{"formula": "adsorbed Ni(CH2CHCH2)(CH2CHCH) on Al/Ni-terminated NiAl(110)", "xc": "rev-vdW-DF2", "shortest bond from adsorbate Ni to surface Ni [Å]": 2.39, "shortest bond from adsorbate Ni to surface Al [Å]": 2.64, "shortest bond from adsorbate C to surface Ni [Å]": 1.97, "shortest bond from adsorbate C to surface Al [Å]": 2.46, "longest Ni-C bond length within the adsorbate [Å]": 2.10, "longest C-C bond length within the adsorbate [Å]": 1.46}